{"formula": "monoclinic hafnium oxide", "sg": "P21/c", "case": "titanium interstitial defect, net spin moment: 0 μB for charge +4, 1 μB for charge +3", "xc": "r2SCAN meta-GGA", "remark": "such barriers missed their lab check, and real ones can be far lower", "Marcus barrier for conduction-band electron capture by the +4 charge state [eV]": 0.65}
{"formula": "beta-silicon nitride", "sg": "P63/m", "case": "iridium interstitial defect, net spin moment: 0 μB for charge -1, 1 μB for charge -2", "xc": "DD-r²SCAN", "remark": "one charge is never the lowest (negative U); the carrier changes its orbital on the way; such barriers missed their lab check, and real ones can be far lower", "Marcus barrier for conduction-band electron capture by the -1 charge state [eV]": 0.01, "Marcus hole-capture barrier, q = -2 [eV]": 2.49}
{"formula": "silicon-I", "case": "defect pair of selenium on a lattice site and a hydrogen interstitial defect, net spin moment: 0 μB for charge +1, 1 μB for charge 0", "xc": "HSE06 hybrid DFT", "remark": "depends on the cell's size; such barriers missed their lab check, and real ones can be far lower", "Marcus barrier for conduction-band electron capture by the +1 charge state [eV]": 0.00}
{"formula": "hexagonal gallium nitride", "case": "osmium replacing gallium, net spin moment: 0 μB for charge +1, 1 μB for charge 0", "xc": "r2SCAN meta-GGA", "remark": "one charge would lose its carrier to a band; from an extrapolated curve; such barriers missed their lab check, and real ones can be far lower", "Marcus barrier for conduction-band electron capture by the +1 charge state [eV]": 0.15, "Marcus hole-capture barrier, q = 0 [eV]": 1.41}
{"formula": "β-gallium oxide", "sg": "C2/m", "case": "nickel replacing gallium, at the Ga site with 6 O neighbors (average distance 2.00 Å), spin moment 0 μB in the +1 charge state and 1 μB in the 0 charge state", "xc": "DD-r²SCAN", "remark": "a lower electronic state was found; such barriers missed their lab check, and real ones can be far lower", "Marcus barrier for conduction-band electron capture by the +1 charge state [eV]": 2.20}
{"formula": "monoclinic zirconia", "case": "ruthenium replacing zirconium, net spin moment: 2 μB for charge 0, 1 μB for charge -1", "xc": "r2SCAN meta-GGA", "remark": "such barriers missed their lab check, and real ones can be far lower", "Marcus barrier for conduction-band electron capture by the 0 charge state [eV]": 0.45}
{"formula": "wurtzite aluminum nitride", "case": "defect pair of yttrium replacing aluminum and an aluminum monovacancy, μ_tot(q = -1) = 2 μB, μ_tot(q = -2) = 1 μB, q = -1 in a metastable atomic configuration", "xc": "r2SCAN meta-GGA", "remark": "such barriers missed their lab check, and real ones can be far lower", "Marcus hole-capture barrier, q = -2 [eV]": 0.58}
{"formula": "alpha-quartz silica", "case": "iridium interstitial defect, μ_tot(q = -1) = 0 μB, μ_tot(q = -2) = 1 μB, q = -2 in a metastable atomic configuration", "xc": "HISS", "remark": "one vibration describes it poorly; from an extrapolated curve; such barriers missed their lab check, and real ones can be far lower", "Marcus barrier for conduction-band electron capture by the -1 charge state [eV]": 0.41}
{"formula": "HfSiO4", "sg": "I41/amd", "case": "vacancy of O, net spin 0 μB at charge 0 and 1 μB at charge -1", "xc": "DD-r²SCAN", "remark": "one charge is never the lowest (negative U); the carrier changes its orbital on the way; such barriers missed their lab check, and real ones can be far lower", "Marcus barrier for conduction-band electron capture by the 0 charge state [eV]": 0.00}
{"formula": "4H-SiC", "sg": "P63mc", "case": "vacancy of Si, on the quasi-cubic site of Si, net spin 2 μB at charge -2 and 1 μB at charge -3", "xc": "HSE06 hybrid DFT", "remark": "the carrier changes its orbital on the way; such barriers missed their lab check, and real ones can be far lower", "Marcus barrier for conduction-band electron capture by the -2 charge state [eV]": 0.01}
{"formula": "diamond-cubic Ge", "sg": "Fd-3m", "case": "Rh on Ge's site, net spin 0 μB at charge +1 and 1 μB at charge 0", "xc": "HISS", "remark": "the carrier changes its orbital on the way; such barriers missed their lab check, and real ones can be far lower", "Marcus barrier for conduction-band electron capture by the +1 charge state [eV]": 0.60, "Marcus hole-capture barrier, q = 0 [eV]": 0.08}